Task: estimate the r2SCAN molecular dynamics result for one impact of a neutral 25 eV Ar atom on rearranged form of amorphous SiO2 with OH (incident along the normal, on a line that passes 1.06 Å from O 2.2 Å below the top and 1.50 Å from Si 2.4 Å below the top, slab at 0 K, depths below the host's highest atom, negative above it) (remark: one trajectory, not a mean; a learned potential made the glass).
Answer: projectile depth at 36 fs 1.93 Å, projectile depth at 46.5 fs 2.44 Å, projectile depth at 87 fs 3.45 Å, projectile depth at 147 fs 2.47 Å, projectile depth at 180 fs 1.60 Å and projectile depth at 229.5 fs 0.29 Å